Simulation summary

Al2 Ni1 Ru1 [P4/mmm] | PBEsol+SOC | calculated band gap 0.00 eV